First-principles data

formula, symmetry, case, theory, result
Pt2SeTe, -, sheet, DFT-r2SCAN, density of states within about 0.2 eV of the Fermi level 0.539 states/eV per atom
Hf2Se3Te3Zr, #156, +0.5% biaxial strain in the (0001) plane, r2SCAN+rVV10, density of states within about 0.2 eV of the Fermi level 0.143 states/eV per atom
Ba3Bi2Sr, #71, -, DFT-PBE, density of states within about 0.2 eV of the Fermi level 0.479 states/eV per atom
Ni2SeTe, -, "sheet, +1.2% uniaxial strain along a shortest lattice vector", DFT-PBEsol, "density of states within about 0.2 eV of the Fermi level 0.892 states/eV per atom; energy relative to the unstrained cell 0.407 meV/atom; uniaxial stress, positive in tension 0.513 N/m"
AlCrN2Ti4, #187, -, DFT-r2SCAN, density of states within about 0.2 eV of the Fermi level 0.538 states/eV per atom; spin polarisation near the Fermi level 13.69 %; largest spin moment on one atom 2.901 μB
PdS2, #164, at 3 GPa, PW91, density of states within about 0.2 eV of the Fermi level 0.325 states/eV per atom
CuLaNi4, #187, -, optB88-vdW, density of states within about 0.2 eV of the Fermi level 0.926 states/eV per atom; spin polarisation near the Fermi level -29.63 %; largest spin moment on one atom 0.157 μB
AuLa2Pt, #38, +3.6% shear strain between [010] and [100], DFT-PBE, density of states within about 0.2 eV of the Fermi level 0.821 states/eV per atom